Q: What does r²SCAN on r²SCAN+rVV10 geometries give for an isolated slab with 6 metal-atom layers built from bulk P21/c HfO2 in the (001) orientation (2 HF(ads) per side per cell, cell area 26 Å²) (remark: not checked against measurements; sensitive to the arrangement of H)?
A: The magnitude of the vacuum-level step across the film is 0.58 eV.

Q: What does r²SCAN on r²SCAN+rVV10 geometries give for a substrate-free film of 8 cation planes cut parallel to (100) from a halite-type MgO crystal (Fm-3m) (2 by 2 cell, each surface having taken up 1 NH3 for every 35 Å²) (remark: not checked against measurements; sensitive to the arrangement of H)?
A: The magnitude of the vacuum-level step across the film is 0.00 eV.

Q: What does PBEsol on r²SCAN+rVV10 geometries give for a T-phase (P42/nmc) Hf0.5Zr0.5O2 (001) film with 6 layers of metal ions and vacuum on both sides (Miller indices referred to a 3.6 × 3.6 × 5.2 Å cell, alternating Hf and Zr planes, 2 O replaced by NH per 26 Å² cell on each surface) (remark: not checked against measurements; it may have no barrier to the lower form; sensitive to the arrangement of H; only metastable)?
A: The magnitude of the vacuum-level step across the film is 0.00 eV.

Task: estimate the LDA on r²SCAN+rVV10 geometries result for a T-phase (P42/nmc) ZrO2 (110) film with 6 layers of metal ions and vacuum on both sides (planes indexed using lattice constants 3.6, 3.6, 5.2 Å, after adsorption of 4 H2O on each face of the 26 Å² cell) (remark: not checked against measurements; some molecules are loosely bound and turn easily; sensitive to the arrangement of H).
Answer: magnitude of the vacuum-level step across the film 0.00 eV

Q: What does r²SCAN on r²SCAN+rVV10 geometries give for a free-standing (01-12)-cut membrane of corundum-structured Al2O3 (R-3c) comprising 8 cationic layers (planes indexed using lattice constants 4.8, 4.8, 13.0 Å, after adsorption of 1 H2O on each face of the 24 Å² cell) (remark: not checked against measurements; sensitive to the arrangement of H)?
A: The magnitude of the vacuum-level step across the film is 0.01 eV.

Q: What does LDA on r²SCAN+rVV10 geometries give for a (11-20) slab in vacuum with 10 cation layers cleaved from bulk wurtzite GaN (space group P6_3mc) (3 H2O(ads) per side per cell, cell area 29 Å²) (remark: not checked against measurements; some molecules are loosely bound and turn easily; sensitive to the arrangement of H)?
A: The magnitude of the vacuum-level step across the film is 0.13 eV.

Task: estimate the r²SCAN on r²SCAN+rVV10 geometries result for a free-standing (10-10) film of 6 cation layers cut from wurtzite (P63mc) AlN (2×1 cell, with 2 H2O taken up on each face per 31 Å² cell) (remark: not checked against measurements; sensitive to the arrangement of H).
Answer: magnitude of the vacuum-level step across the film 0.00 eV

Q: What does r²SCAN+rVV10 give for a (11-20) slab in vacuum with 10 cation layers cleaved from bulk wurtzite ZnO (space group P6_3mc) (1 HCl(ads) per side per cell, cell area 29 Å²) (remark: not checked against measurements; sensitive to the arrangement of H)?
A: The magnitude of the vacuum-level step across the film is 0.00 eV and the ionization energy shift with respect to the bare film (referenced to the bulk band edge, average of both faces) is 0.91 eV.

Q: What does r²SCAN on r²SCAN+rVV10 geometries give for the 6-cation-layer rutile (P42/mnm) TiO2(100) slab in vacuum (2 by 2 cell, each surface having taken up 8 H2O for every 54 Å²) (remark: not checked against measurements; some molecules are loosely bound and turn easily; sensitive to the arrangement of H)?
A: The magnitude of the vacuum-level step across the film is 0.02 eV.

Task: estimate the r²SCAN+rVV10 result for an unsupported slab model of β-Ga2O3(010) built from 10 cation layers of the C2/m crystal (planes indexed using lattice constants 12.2, 3.0, 5.8 Å, after adsorption of 3 HF on each face of the 69 Å² cell) (remark: not checked against measurements; sensitive to the arrangement of H).
Answer: magnitude of the vacuum-level step across the film 0.00 eV